Computed values

When Hf on the Sr site in SrCoGa5 [P4/mmm] (1 out of 4) is calculated with r²SCAN, the electronic DOS in a window of about ±0.4 eV centered on the Fermi energy is 0.332 states/eV per atom.

We ran r²SCAN on Pb substituting for Ga in Ga2Si2O7 [P21/c] (1 in 8) and found that its calculated largest energy gap near the Fermi level is 2.526 eV and its calculated E_LUMO − E_HOMO is 0.415 eV.

When Ni6Ag2SnPb11 [Pm] is calculated with HSE06, the ΔH_f is 0.06 eV atom⁻¹.

We ran HSE06 on the (100) surface of Sc4TiN4 [I4/m] (3.5 Å film) and found that its electronic DOS in a window of about ±0.2 eV centered on the Fermi energy is 0.159 states/eV per atom.

When Zr2CuZn6 [P-3m1] is calculated with PET-OMAD-S (machine-learned potential), the elastic stiffness coefficient c44 is 48.59 GPa, the Voigt-Reuss-Hill Poisson ratio ν_VRH is 0.321, the longitudinal acoustic velocity (polycrystalline average) is 4.740 km s⁻¹, the transverse wave speed c_T in a polycrystalline solid is 2.433 km s⁻¹ and the θ_D from elastic constants is 326.9 K.

We ran r²SCAN on the (101) Ti4NbGe3 surface [I4/mcm] (slab thickness = 4.5 Å) and found that its work function φ is 3.94 eV.

When Ti2Mo [I4/mmm] is calculated with TM, the electronic DOS in a window of about ±0.2 eV centered on the Fermi energy is 1.617 states/eV per atom and the Fermi velocity averaged over the Fermi surface is 2.609 10⁵ m/s.

When a neutral vacant S site (site 4 of 8) in Hf2TiSnS8 [P3m1] (36-atom supercell) is calculated with PBEsol (remark: doubtful: the moment doesn't fit the electron count, so bands are partly filled on this k-mesh), the M_tot per cell is 1.805 μ_B and the max. atomic spin moment m_s is 0.686 μ_B.